Simulation summary

InGa5P5As in Cm, Sn on the P site (site 5 of 5), 1 in every 15 substituted
functional: PBEsol
substitution energy: 1.5 eV

Ga5AlP5As in P1, O on the P site (site 4 of 5), 1 in every 10 substituted
functional: r²SCAN
net spin moment of the cell: 0.990 μB
largest spin moment on one atom: 0.326 μB

Li3VOF5 in P1, Cr substituting for V, 1 in 4
functional: HSE06
substitution energy: 2.7 eV

In5Sn in R32
functional: HSE06
remark: doubtful: it includes the strain energy of another functional's geometry
formation energy: 0.0 eV/atom

FrNiBr3 in P63/mmc, neutral Ni on the Br site, periodic cell with 30 atoms
functional: HSE06
computed gap between filled and empty levels: 1.711 eV
net spin moment of the cell: 11 μB
largest spin moment on one atom: 1.647 μB

WMoSSe3, neutral vacant Se site (site 2 of 3) in a sheet, periodic cell with 36 atoms
functional: r2SCAN+D3(BJ)-ATM
remark: doubtful
ionization energy: 5.7 eV

WMo3C4(100) slab in Pmn21, d_slab = 7.2 Å
functional: r²SCAN
remark: doubtful: the k-mesh, or the interpolation on it, may be too coarse
density of states within about 0.2 eV of the Fermi level: 0.365 states/eV per atom

CaCuF6 in R-3, neutral interstitial H atom, periodic cell with 32 atoms
functional: r2SCAN+D3(BJ)
density of states within about 0.4 eV of the Fermi level: 0.225 states/eV per atom
spin polarisation near the Fermi level: 98.44 %
net spin moment of the cell: 5 μB
largest spin moment on one atom: 0.787 μB

In7GaSe8, atomically thin sheet
functional: sX-LDA
remark: doubtful
electron affinity: 4.6 eV

AlIn2Se3 in P1
functional: r2SCAN+D3(BJ)
computed smallest direct gap: 1.400 eV

InGa4P4As(010) slab in Cm, d_slab = 5.9 Å
functional: r²SCAN
electron affinity: 4.8 eV

CsNaTe in P4/nmm, (100) surface, 7.9 Å film
functional: r²SCAN
electron affinity: 1.9 eV

RhCo(110) slab in P4mm, d_slab = 5.5 Å
functional: r²SCAN
net magnetic moment: 1.5 μB/atom

RhPd5 in P4/mmm, (110) surface, 5.8 Å film
functional: PBEsol+DMFT
largest lasting moment of a d shell in the paramagnet: 0.469 μB
largest instantaneous moment of a d shell: 1.371 μB
mass enhancement of the quasiparticles: 1.370

CsCu3O2 in P-3m1, Zn on the Cu site, 1 in every 18 substituted
functional: PBEsol
net spin moment of the cell: 1 μB
largest spin moment on one atom: 0.156 μB

PdZnF6(11-20) slab in R-3, d_slab = 10.0 Å
functional: r2SCAN+D3(BJ)
ionization energy: 9.0 eV

Na3H2I(010) slab in Immm, d_slab = 9.4 Å
functional: HSE06
distance between the film's outermost nuclei: 7.404 Å
shortest distance between two atoms: 2.212 Å

LiSnAs in R-3m
functional: vdW-DF-cx
shear modulus (Hill average): 28.92 GPa
Young's modulus (Hill average): 71.03 GPa
elastic constant C11: 90.57 GPa
elastic constant C12: 32.50 GPa
elastic constant C13: 24.63 GPa

Rb2In2As2O(010) slab in C2/m, d_slab = 6.4 Å
functional: PBEsol
ionization energy: 4.0 eV

Sc3Ge4 in Cmcm
functional: r²SCAN
lattice constant a: 3.837 Å
lattice constant b: 10.13 Å
lattice constant c: 13.65 Å

LaZnPS(11-20) slab in R-3m, d_slab = 10.8 Å
functional: PBEsol
ionization energy: 4.3 eV

nickel perrhenate (NiRe2O8) in P-3m1
functional: rVV10
lowest optical phonon at the zone centre (negative if imaginary): -35.72 cm⁻¹

antimony oxysulfide (Sb2OS2) in Cmc21, (100) face, d_slab = 7.7 Å
functional: r²SCAN
remark: doubtful: the cells may differ in a second way, such as a distortion that only some of them made, so their differences needn't come from the stated change
computed band gap: 1.3 eV

PbCdBr2I2 in C2/m
functional: rVV10
lowest optical phonon at the zone centre (negative if imaginary): 29.64 cm⁻¹

CaMg2Cu2 in C2/m, (010) surface, 8.1 Å film
functional: r2SCAN+D3(BJ)
surface energy: 1.1 J/m2

Pd2Ni in P-1
functional: EAM (force field)
volume: 14 Å³/atom

RbMgAgTe2 in I-4m2, (100) surface, 6.7 Å film
functional: r²SCAN
ionization energy: 3.7 eV

Pt4Ni5 in I4/mmm
functional: SevenNet-0 (machine-learned potential)
formation energy: 0.0 eV/atom

ScIrAl2(001) slab in Cmcm, d_slab = 14.0 Å
functional: TM
density of states within about 0.2 eV of the Fermi level: 0.540 states/eV per atom

β-bismuth tantalate, Fe on the Ta site (site 2 of 2), Fe doping level: 25%
functional: PBEsol+DMFT
largest lasting moment of a d shell in the paramagnet: 4.706 μB
largest instantaneous moment of a d shell: 4.734 μB

YAgS2(100) slab in C2/m, d_slab = 13.0 Å
functional: HSE06
ionization energy: 5.5 eV

In5AlAs3PSb2 in Pm
functional: PET-OMAD-S (machine-learned potential)
formation energy: -0.2 eV/atom